DFT results

Within DFT-r2SCAN, AlB2-type NbB2 is found to have a phonon-limited resistivity at 300 K along the best direction in r2SCAN, with any correction for spin-orbit coupling of 9.86 μΩ cm.
Sr3ZnIn [P21/m] (spin-orbit: if heavy) was studied in DFT-r2SCAN, where its phonon-limited resistivity at 300 K along the best direction in r2SCAN, with any correction for spin-orbit coupling equals 47.85 μΩ cm, its ratio of the highest to the lowest resistivity by direction in r2SCAN, with any correction for spin-orbit coupling equals 3.63, its phonon-limited resistivity at 77 K by Ziman's formula in r2SCAN, with any correction for spin-orbit coupling equals 20.82 μΩ cm, its rise of the phonon-limited resistivity with temperature at 300 K in r2SCAN, with any correction for spin-orbit coupling equals 0.338 % per K, its Drude lifetime of the electrons at 300 K in r2SCAN, with any correction for spin-orbit coupling equals 8.0 fs and its plasma energy in r2SCAN, with any correction for spin-orbit coupling equals 2.61 eV.
Within DFT-r2SCAN, Ti4AgIn [Cmmm, No. 65] is found to have a phonon-limited resistivity at 300 K along the best direction in r2SCAN, with any correction for spin-orbit coupling of 34.04 μΩ cm.
Within DFT-r2SCAN, ScZrRu2 [Fm-3m, No. 225] is found to have a phonon-limited resistivity at 300 K along the best direction in r2SCAN, with any correction for spin-orbit coupling of 4.33 μΩ cm.
Sc6AsS5 [C2/m, No. 12] was studied in DFT-r2SCAN, where its phonon-limited resistivity at 300 K along the best direction in r2SCAN, with any correction for spin-orbit coupling equals 29.75 μΩ cm.
Within DFT-r2SCAN, CaNiBN [P4/nmm, No. 129] is found to have a phonon-limited resistivity at 300 K along the best direction in r2SCAN, with any correction for spin-orbit coupling of 32.76 μΩ cm.
Within DFT-r2SCAN, Sc4SiSe3 [I4/mmm, No. 139] is found to have a phonon-limited resistivity at 300 K along the best direction in r2SCAN, with any correction for spin-orbit coupling of 19.70 μΩ cm.
Within DFT-r2SCAN, La3GaO [Pm-3m, No. 221] is found to have a phonon-limited resistivity at 300 K along the best direction in r2SCAN, with any correction for spin-orbit coupling of 29.35 μΩ cm.
NbS [P-6m2] was studied in DFT-r2SCAN, where its phonon-limited resistivity at 300 K along the best direction in r2SCAN, with any correction for spin-orbit coupling equals 12.98 μΩ cm.
Li8CaCd4 [I4/mmm, No. 139] was studied in DFT-r2SCAN, where its phonon-limited resistivity at 300 K along the best direction in r2SCAN, with any correction for spin-orbit coupling equals 11.38 μΩ cm.
Y2MgS3 [P-3m1, No. 164] was studied in DFT-r2SCAN, where its phonon-limited resistivity at 300 K along the best direction in r2SCAN, with any correction for spin-orbit coupling equals 37.89 μΩ cm.
Within DFT-r2SCAN, Y3Mg2Pd3 [P63/mcm, No. 193] is found to have a phonon-limited resistivity at 300 K along the best direction in r2SCAN, with any correction for spin-orbit coupling of 65.61 μΩ cm.
Within DFT-r2SCAN, Sr3Ni6Si2P4 [Immm, No. 71] is found to have a phonon-limited resistivity at 300 K along the best direction in r2SCAN, with any correction for spin-orbit coupling of 29.43 μΩ cm.
γ-TiCu [P4/nmm] was studied in DFT-r2SCAN, where its phonon-limited resistivity at 300 K along the best direction in r2SCAN, with any correction for spin-orbit coupling equals 16.32 μΩ cm.
Ti6C2O [P42/mnm] was studied in DFT-r2SCAN, where its phonon-limited resistivity at 300 K along the best direction in r2SCAN, with any correction for spin-orbit coupling equals 27.44 μΩ cm.
Within DFT-r2SCAN, YSc2Zn9 [R-3m, No. 166] is found to have a phonon-limited resistivity at 300 K along the best direction in r2SCAN, with any correction for spin-orbit coupling of 22.18 μΩ cm.
Ni2AlGe3 [C2221] was studied in DFT-r2SCAN, where its phonon-limited resistivity at 300 K along the best direction in r2SCAN, with any correction for spin-orbit coupling equals 9.89 μΩ cm.
Within DFT-r2SCAN, Zr2Zn [I4/mcm, No. 140] (spin-orbit: if heavy) is found to have a phonon-limited resistivity at 300 K along the best direction in r2SCAN, with any correction for spin-orbit coupling of 60.38 μΩ cm, a ratio of the highest to the lowest resistivity by direction in r2SCAN, with any correction for spin-orbit coupling of 1.34, a phonon-limited resistivity at 77 K by Ziman's formula of 12.61 μΩ cm, a rise of the phonon-limited resistivity with temperature at 300 K in r2SCAN, with any correction for spin-orbit coupling of 0.354 % per K, a Drude lifetime of the electrons at 300 K in r2SCAN, with any correction for spin-orbit coupling of 8.5 fs and a plasma energy in r2SCAN, with any correction for spin-orbit coupling of 2.82 eV.
L12 Ni3Ge was studied in DFT-r2SCAN, where its phonon-limited resistivity at 300 K along the best direction in r2SCAN, with any correction for spin-orbit coupling equals 37.79 μΩ cm.
La5As4S [I4/m] (spin-orbit: if heavy) was studied in DFT-r2SCAN, where its phonon-limited resistivity at 300 K along the best direction in r2SCAN, with any correction for spin-orbit coupling equals 26.51 μΩ cm, its ratio of the highest to the lowest resistivity by direction in r2SCAN, with any correction for spin-orbit coupling equals 1.04, its phonon-limited resistivity at 77 K by Ziman's formula in r2SCAN, with any correction for spin-orbit coupling equals 4.22 μΩ cm, its rise of the phonon-limited resistivity with temperature at 300 K in r2SCAN, with any correction for spin-orbit coupling equals 0.360 % per K, its Drude lifetime of the electrons at 300 K in r2SCAN, with any correction for spin-orbit coupling equals 20.4 fs and its plasma energy in r2SCAN, with any correction for spin-orbit coupling equals 2.97 eV.
Within DFT-r2SCAN, TiP-type ZrAs is found to have a phonon-limited resistivity at 300 K along the best direction in r2SCAN, with any correction for spin-orbit coupling of 31.87 μΩ cm.
Na4Cd3In [P-4m2] was studied in DFT-r2SCAN, where its phonon-limited resistivity at 300 K along the best direction in r2SCAN, with any correction for spin-orbit coupling equals 18.53 μΩ cm.
Mo2C [P-31m] was studied in DFT-r2SCAN, where its phonon-limited resistivity at 300 K along the best direction in r2SCAN, with any correction for spin-orbit coupling equals 48.16 μΩ cm.
Within DFT-r2SCAN, AuCu3-type ScIn3 [Pm-3m] is found to have a phonon-limited resistivity at 300 K along the best direction in r2SCAN, with any correction for spin-orbit coupling of 15.14 μΩ cm.